Simulation summary

Calculations on TiC (Fm-3m) with DFT-r2SCAN yield a lattice parameter a of 4.328 Å and a ΔE_f (against diamond) of -1.04 eV atom⁻¹. In experiments on TiC (Fm-3m), a = 4.3 Å (rock-salt).
Calculations on the gas-phase reaction ZnCl(NEtMe) → ZnHCl + MeN=CHMe with PBE0-D3(BJ) (remark: not checked against measurements) yield a ΔH_298K for the reaction of 82.9 kJ/mol and a ΔrS(298 K, 1 bar) of 146 J/(mol K).
With r²SCAN+SOC + Boltzmann transport with a constant mean free path, we obtain for ZrIrSn intermetallic (P-62m) (at the r2SCAN equilibrium geometry) (remark: the same calculation in r2SCAN missed its lab check; so anisotropic that a polycrystal's value can lie far from the mean; numerically unsure, as it hardly conducts in one direction) an ordinary R_H (B ∥ a, B → 0, 295 K) of 16.5 ×10⁻¹⁰ m³/C, a normal Hall coefficient at 295 K in a weak magnetic field parallel to c (negative for n-type conduction) of 217 ×10⁻¹⁰ m³/C and a direction-averaged ordinary low-field Hall coefficient R_H at 295 K (negative for electrons) of 83.3 ×10⁻¹⁰ m³/C.
Calculations on As on O's site in MgAl2O4 spinel (Fd-3m) (in the growth that favours it most, with chemical potentials relative to the elements of -0.06 eV for As and -4.78 eV for O) with r²SCAN with HSE06 band edges (remark: not checked against measurements) yield a defect formation energy of the +2 charge state for E_F at the valence band edge of -0.75 eV, a defect formation energy of the +1 charge state for E_F at the valence band edge of 1.99 eV, a defect formation energy of the 0 charge state for E_F at the valence band edge of 5.71 eV, a defect formation energy of the -1 charge state for E_F at the valence band edge of 10.10 eV and a formation energy with the Fermi level at midgap of 5.58 eV.
Calculations on polar o-ZrO2 with 3.12% of the cations replaced by Mg and 1.56% of the O sites left vacant as compensation ((001) film, +3% biaxial strain, Zr31MgO63 SQS cell, single domain, axis 1 = long axis, axis 3 ∥ P (fluorite reference)) with DFT (LDA) (remark: not checked against measurements) yield an effective piezoelectric coefficient d33,f of a clamped film along the film normal of -7.62 pm/V.
With r²SCAN+rVV10//rev-vdW-DF2, we obtain for SiBrCl adsorbed on the Si-terminated (112) surface of tetragonal WSi2 (remark: the same calculation in rev-vdW-DF2 missed its lab check) a formation energy (gas-phase reference states: HCl, SiH4, HBr, H2) of -2.58 eV.
With DFT-PBEsol, we obtain for the Σ83 (119)[1-10] symmetric tilt grain boundary in rock-salt TiN (remark: not checked against measurements) a W_sep of 1.59 J m⁻².
With PBE0-D3(BJ)/SMD//B3LYP-D4 with no outer waters, we obtain for the aqueous conversion of [Fe(H2P2O7)(H2O)4]⁺ (octahedral, sextet, ligand bound by 2 phosphoryl O, protonated at phosphoryl O ×2) to [Fe(H2P2O7)(H2O)5]⁺ (octahedral, sextet, ligand bound by 1 phosphoryl O, protonated at phosphoryl O ×2) (balanced by liquid water; ligand, in any protonation state: pyrophosphate) (remark: not checked against measurements) a change in standard Gibbs free energy at 25 °C of 6.8 kJ/mol.
Calculations on YCu2Si2 (yttrium copper silicide) (I4/mmm) (at the r2SCAN equilibrium geometry) with r²SCAN+SOC yield a product of bulk resistivity and electron mean free path for current along a, with constant mean free path of 17.2 ×10⁻¹⁶ Ω m², a product of bulk resistivity and electron mean free path for current along c, with constant mean free path of 14.2 ×10⁻¹⁶ Ω m² and a ρ_0λ from the directionally averaged conductivity in the constant-mean-free-path approximation of 16.0 ×10⁻¹⁶ Ω m².
With DFT-HSE06, we obtain for an O vacancy in an W(110)-electrode stack of amorphous SiO2 holding 1.8 more O per nm² (8.0 angstrom from the electrode's outer atomic plane at interface no. 2, inside non-crystalline SiO2, bonding partners 2 Si, 8.8×10¹³ per square centimetre) (remark: one site in one model) a charge state adopted at the electrode's Fermi energy of 0.00 e, a number of electrons donated to the metal gate by the defect, Bader partitioning of 0.06 and a minimum Si–Si separation across the vacancy of 2.46 Å.
Calculations on a Ga dangling bond (backed by three As) with added F near the interface of Al2O3 on In0.5Ga0.5As(110) (d = 0.8 Å from interface 2 into In0.5Ga0.5As, lower In0.5Ga0.5As(110)/Al2O3 interface) with DFT-HSE06 (remark: one site in one model; the site was built around H, so may be tight; a lower structure may be missing; a nearby site is lower; a lower state of another sort isn't counted; not checked against measurements) yield an E_pass (vs. F2 molecules, E_F at In0.5Ga0.5As midgap, exothermic if negative) of -3.52 eV and a passivation reaction energy (negative if exothermic) from HF, releasing 1/2 H2 (Fermi level at mid-gap of In0.5Ga0.5As) of -0.61 eV.
With transition-state theory on r²SCAN+rVV10, we obtain for the reaction O-H* + HfCp2Me2 → O-Hf(C5H5)Me2* + CpH (HfCp2Me2 = bis(cyclopentadienyl)dimethylhafnium) at a full inhibitor layer of acetic acid (bound by AcOH + OH* → C2H3O2* + H2O; 6.7 per nm²), less one molecule per cell, on amorphous HfO2 with 6.7 OH per nm² (1.19 nm² cell, gas at 10 Pa) (remark: not checked against measurements; a surface atom is drawn up, over an unknown barrier; from a constrained structure, not a true saddle; one patch of a glass that a learned potential made; with estimated vibrations) a log10(A / s⁻¹) for the reaction from the adsorbed state at 250 °C of 11.3 and a base-10 logarithm of the unimolecular rate constant from the adsorbed state in s⁻¹ at 250 °C of -12.3.
Calculations on a 5-layer stack of BN in Ab Ca Bc Ca Ab stacking (site letters run upward through the stack, cations lowercase and anions uppercase) with r²SCAN+rVV10 (remark: not checked against measurements) yield a computed energy gap of 4.82 eV.
Calculations on the reaction [C4H9O3P]H* + Hf(NMe2)4 → [C4H9O3P]Hf(NMe2)3* + HNMe2 (Hf(NMe2)4 = tetrakis(dimethylamido)hafnium) at a full inhibitor layer of butylphosphonic acid (bound by BuPO3H2 + OH* → PC4H10O3* + H2O; 5.6 per nm²), less one molecule per cell, on OH-covered Cu2O(100) (5.6 bridging OH per nm²), a model for native Cu oxide (cell footprint 1.43 nm², gas pressure set to 10 Pa) with transition-state theory on HSE06-D3(BJ)//r²SCAN+rVV10 (remark: not checked against measurements; a higher saddle may lie on the way; a surface atom is drawn up, over an unknown barrier; from a constrained structure, not a true saddle; includes a rearrangement of the surface; its electronic state is in doubt; other bonds change too; the reference layer relaxed to a lower form; the top may be a constrained point on the way into the layer; with estimated vibrations) yield a log10 of the site-normalised net rate (s⁻¹) at 150 °C, parallel reactions not considered of -31.9, a log10 of the site-normalised net rate (s⁻¹) at 250 °C, parallel reactions not considered of -26.8 and a log10 of the site-normalised net rate (s⁻¹) at 350 °C, parallel reactions not considered of -23.3.
Calculations on an In atom (bonded to 4 O; to 5 O without the defect; 2.42 Å from the defect) at an O vacancy (charge 0; the missing O was bonded to 1 In, 1 Ga and 2 Zn; nearest metals Zn at 1.7 Å, Ga at 1.8 Å, Zn at 2.3 Å, In at 2.4 Å and Zn at 2.9 Å) in a-InGaZnO4 (cooling rate 3 K/ps) with LAK on r²SCAN geometries (remark: such values missed their lab check, which had only other elements; a learned potential made the glass; the sign means little, as η is near 1) yield a ¹¹⁵In quadrupole coupling C_Q (eQV_zz/h) of 209 MHz.
Calculations on polar orthorhombic (space group No. 29) ZrO2 co-substituted with Al (3.12% of cation sites) and Y (3.12% of cation sites) plus compensating O-site vacancies (1.56% of O sites) (stress-free, one SQS (Zr30AlYO63), homogeneous switching, polar layers become spacers and spacers become polar) with DFT-r2SCAN (remark: the same calculation in r2SCAN+rVV10 missed its lab check; real films switch at far lower fields) yield an E_c (intrinsic, max. path slope, forward) of 6.6 MV/cm and a backward-switching intrinsic E_c, from the steepest gradient of the energy–polarization path of 4.3 MV/cm.
With DFT-r2SCAN, we obtain for interstitial Mo in wurtzite BeO (P63mc) a Q_Bader(Mo), q = +3 of 1.78 e, a Q_Bader(Mo), q = +2 of 1.19 e, a Q_Bader(Mo), q = +1 of 0.56 e, a Q_Bader(Mo), q = 0 of -0.09 e and a Q_Bader(Mo), q = -4 of -2.80 e.
With r²SCAN+rVV10, we obtain for a free-standing (111) film of 3 cation layers cut from polar orthorhombic (Pca21) Hf0.5Zr0.5O2 (polar axis c, Hf and Zr in alternate planes, bare) (remark: not checked against measurements) a bulk energy of the parent phase with respect to monoclinic P21/c bulk of 38.7 meV per cation and a vacuum level (VL) offset of the +P face with respect to the −P face of -0.88 eV.
With r²SCAN+rVV10, we obtain for cation-codoped polar orthorhombic HfO2 containing In (6.25% of cation sites) and Nb (6.25% of cation sites) (σ = 0, Hf28In2Nb2O64 SQS (one configuration), homogeneous P reversal through Pbcm, O anions traversing the metal planes) a mean anion–cation relative displacement of 0.689 Å and an anion effective charge Z_eff averaged over its displacement of -2.04 e.
With PBEsol ΔSCF on r²SCAN+rVV10 geometries, we obtain for a surface Ru atom (bonded to H and 12 Ru; 2.1 Å below the adsorbate-free surface's top heavy atom; one of 3 alike) beside adsorbed atomic Cl on ruthenium (0001) bearing a complete H adlayer in the fcc positions (0.99 nm⁻² coverage) a Ru 3d5/2 BE (vs. E_F, one-point calibration to experiment) of 280.07 eV and a binding energy offset of the ruthenium 3d5/2 photoemission peak from the substrate's own peak of 0.07 eV.
With ωB97M-V//ωB97X-D3(BJ), we obtain for the gas-phase dissociative electron attachment e⁻ + Ge(NHMe)4 → Ge(NHMe)3 + NHMe⁻ (remark: not checked against measurements) a 0 K thermochemical threshold energy of 3.04 eV.
With ωB97M-V//ωB97X-D3(BJ), we obtain for the gas-phase reaction SbF2Cl⁻ → SbF2 + Cl⁻ (remark: not checked against measurements) an E_diss at 0 K of 1.46 eV.
With ωB97M(2) with measured sublimation enthalpies and rev-vdW-DF2's formation energy of the solid, we obtain for the reaction 2 Ru(dmbd)(CO)3(g) + 3 SiH4(g) → Ru2Si3(s) + 4 CH3CCH(g) + 6 CO(g) + 8 H2(g) (dmbd: 2,3-dimethylbutadiene) (remark: the same calculation in ωB97M-V missed its lab check) a change in enthalpy on reaction, ΔH, at 298 K of 7.93 eV.
Calculations on a H–F defect pair (H_{i}–F_{O}) in alpha-Al2O3 (R-3c) (defect charge 0, C1 point symmetry) with PBEsol at r²SCAN's lattice yield an average H–Al bond length (2 bonds of the defect H, 80-site supercell, single k-point) of 1.778 Å and a minimum F-Al bond distance at the defect in the 80-site cell with one k-point of 1.786 Å.